DFT results

| formula | space group | case | method | atomic volume [Å³/atom] |
|---|---|---|---|---|
| Y3Ni2Ag3 | P-62m | - | PBEsol | 19.6 |
| rhombohedral Ga₄Al₃As₇ | R3 | at p = 6 GPa | HSE06 | 21.3 |
| triclinic BeAu₂SiTeSe₃ | P1 | - | PBEsol | 22.7 |
| Cs5AuCl4 | C2/m | - | HSE06 | 45.0 |
| orthorhombic MgAg₂SnTe₄ | Aem2 | - | PET-MAD-S 1.6+D3(BJ) (machine-learned potential) | 33.0 |
| orthorhombic Ti₅NbCo₆ | Immm | - | BEEF-vdW | 13.2 |
| orthorhombic CaLaPt₂Si₄ | Amm2 | - | HSE12 | 19.0 |
| rhombohedral KBi₂NbO₆ | R3 | - | LDA | 15.0 |